Calculated properties

When KZr2Se6 (Immm) is calculated with r2SCAN+rVV10, the ratio of absorption cross-section to particle volume for a small sphere suspended in water at wavelengths of 400 to 700 nm is 16 μm²/μm³ and the ratio of absorption cross-section to particle volume for a small sphere suspended in water at wavelengths of 700 to 1350 nm is 2.2 μm²/μm³. When Na14Mg2O9 (P-3) is calculated with r2SCAN shifted to the HSE06 gap, the n(E ⊥ c) at 589 nm is 1.67 and the refractive index at 589 nm for light polarized along c is 1.66. We ran r2SCAN on YIr4Ge6 (I-42m) and found that its shortest Ir–Ge distance is 2.40 Å and its shortest Y–Ir distance is 3.02 Å. We ran r2SCAN on Sc6PtGa5 (Cmmm) and found that its ratio of absorption cross-section to particle volume for a small sphere suspended in water at wavelengths of 400 to 700 nm is 15 μm²/μm³ and its ratio of absorption cross-section to particle volume for a small sphere suspended in water at wavelengths of 700 to 1350 nm is 4.7 μm²/μm³. When Y2Ni3RhAs4 (P-4m2) is calculated with r2SCAN, the shear elastic modulus is 44.2 GPa, the tensile modulus is 120 GPa, the Poisson ratio is 0.36, the mass density is 7.69 g/cm^3, the bulk modulus B is 138 GPa and the universal anisotropy factor AU is 0.25. When ScHfFe2 (P4/mmm) is calculated with r2SCAN, the reflectivity (450 nm) is 47 %, the reflectivity (550 nm) is 52 %, the reflectivity (633 nm) is 58 % and the reflectivity (650 nm) is 59 %. When Ra2LuIrO6 (Fm-3m) is calculated with r2SCAN, the Curie temp. is 275 K, the mean-field ordering temperature is 348 K, the Curie–Weiss θ is 348 K and the total magnon bandwidth W_mag is 123 meV. When Zr3Fe2Co (P4/mmm) is calculated with r2SCAN, the volume per atom is 16.4 A^3/atom. We ran r2SCAN+U on CaLaMnMoO6 (Pc) and found that its bandgap pressure coefficient αP is -33.2 meV/GPa, its computed band gap volume deformation potential is 4.88 eV, its computed dE_g^dir/d ln V is 5.00 eV, its relative change in magnetic moment per unit volumetric strain, (dM/M)/(dV/V) is 0.21 and its bulk modulus B is 147 GPa. We ran r2SCAN+rVV10 on C6H4AgN3O3 (P-1) and found that its Ag 4d orbital occupancy per atom is 9.8, its occupied Ag 4d band center relative to the valence band maximum is -1.77 eV, its C 2p orbital occupancy per atom is 2.2, its occupied C 2p band center relative to the valence band maximum is -5.89 eV, its O 2p orbital occupancy per atom is 4.7 and its occupied O 2p band center relative to the valence band maximum is -3.76 eV. We ran r2SCAN+U on CrTaO5 (Pnma) and found that its principal EFG component Vzz at the Cr site is -5.47 ×10²¹ V/m², its electric field gradient asymmetry η at the chromium nucleus is 0.03, its absolute value of eQV_zz/h at the chromium nucleus is 19.9 MHz, its max. NQR freq. (Cr) is 9.93 MHz, its principal EFG component Vzz at the Ta site is -4.24 ×10²¹ V/m² and its electric field gradient asymmetry η at the tantalum nucleus is 0.74. We ran r2SCAN+U on Rb7GdFe6O2(PO4)8 (P-1) and found that its Rb 4p orbital occupancy per atom is 6.0, its occupied Rb 4p band center relative to the valence band maximum is -9.30 eV, its Gd 5d orbital occupancy per atom is 1.1, its occupied Gd 5d band center relative to the valence band maximum is -3.80 eV, its Gd 4f orbital occupancy per atom is 7.1 and its occupied Gd 4f band center relative to the valence band maximum is -2.57 eV. We ran r2SCAN+rVV10 on Cs2CeAg2Te4 (C2/m) and found that its enthalpy of formation is -1.06 eV per atom. When indium(I) selenide (P-3m1) is calculated with r2SCAN+rVV10 (remark: metallic, and in good metals electrons carry most of the heat), the K/G is 1.99, the longitudinal acoustic velocity is 3.07 km s⁻¹, the shear sound velocity is 1.68 km s⁻¹, the mean sound speed is 1.88 km s⁻¹, the Debye characteristic temperature is 187 K and the minimal lattice thermal conductivity (k_min) is 0.40 W/mK. We ran r2SCAN on BaSr3Sn2 (Pmc21) and found that its Bader partial charge averaged over Ba sites is 1.15 e, its Bader partial charge averaged over Sr sites is 1.28 e and its Bader partial charge averaged over Sn sites is -2.49 e. When La3AgGeTe7 (P63) is calculated with r2SCAN+rVV10 shifted to the HSE06 gap, the computed energy difference ΔE (absorption onset minus band gap) is 0.53 eV, the photon energy at which the direct absorption coefficient reaches 10 μm⁻¹ is 1.95 eV, the direct-transition absorption coefficient α(589 nm) is 15 per μm and the theoretical maximum power conversion efficiency of a 0.5 μm thick solar cell from direct absorption is 19.0 %.